First-principles data

formula; case; functional; remark; log10 of the rate constant in cm³ molecule⁻¹ s⁻¹ (100 °C, high-pressure limit); log10 of the rate constant in cm³ molecule⁻¹ s⁻¹ (200 °C, high-pressure limit); log10 of the rate constant in cm³ molecule⁻¹ s⁻¹ (300 °C, high-pressure limit); log10 of the rate constant in cm³ molecule⁻¹ s⁻¹ (400 °C, high-pressure limit)
vapor-phase reaction of B(CH3)3 with SiH3N(CH3)2 to form B(CH3)2(N(CH3)2) and SiH3CH3; -; transition-state theory with Eckart tunneling on PW6B95-D3(BJ)//ωB97X-D3(BJ); not checked against measurements; -29.2; -26.6; -24.8; -23.5
gas-phase reaction Mo(N(CH3)2)4 + Si(NH2)4 → Mo(NHSi(NH2)3)(N(CH3)2)3 + HN(CH3)2; "second reactant: a molecular model of an amino group; surface modeled: silicon nitride"; transition-state theory with Eckart tunneling on PW6B95-D3(BJ)//ωB97X-D3(BJ); "not checked against measurements; another of the model's groups binds in the highest saddle, which may lie too low"; -20.4; -19.6; -19.0; -18.5
SiHCl3 + GeH2 → GeH2ClSiHCl2 (insertion, gas phase); -; transition-state theory with Eckart tunneling on r2SCAN-D4//ωB97X-D3(BJ); "the same calculation in ωB97M-V missed its lab check on rates; may be far slower at low pressure"; -13.0; -13.2; -13.2; -13.3
gas-phase protolysis Pt(CH3)2(NH2)Cp + NH3 → Pt(CH3)(NH2)2Cp + CH4; -; transition-state theory with Eckart tunneling on r2SCAN-D4//ωB97X-D3(BJ); the same calculation in ωB97M-V missed its lab check on rates; -34.2; -30.0; -27.2; -25.2
homogeneous gas reaction Si(CH3)4 + CF3 → Si(CH2)(CH3)3 + CHF3 (abstraction route); -; transition-state theory with Eckart tunneling on ωB97M-V//ωB97X-D3(BJ); -; -17.0; -16.3; -15.8; -15.4
gas-phase protolysis Ni(CH2CHCH2)2 + CH3C(O)OH → Ni(CH2CHCH2)(CH3C(O)O) + CH3CHCH2; -; transition-state theory with Eckart tunneling on r2SCAN-D4//ωB97X-D3(BJ); the same calculation in ωB97M-V missed its lab check on rates; -15.7; -15.5; -15.4; -15.3
homogeneous gas-phase protolytic reaction between Ni(CH2CHCH2)2 and PH3 producing Ni(CH2CHCH2)(PH2) and CH3CHCH2; -; transition-state theory with Eckart tunneling on CCSD(T)//ωB97X-D3(BJ); "the same calculation in ωB97M-V missed its lab check on rates; a large T1 diagnostic; its basis overbinds saddles with such heavy atoms, so the barrier is probably too low"; -24.6; -22.2; -20.6; -19.4
the gas-phase protolysis BBr3 + CH3SH → BBr2SCH3 + HBr; -; transition-state theory with Eckart tunneling on r2SCAN-D4//ωB97X-D3(BJ); the same calculation in ωB97M-V missed its lab check on rates; -17.8; -17.1; -16.6; -16.1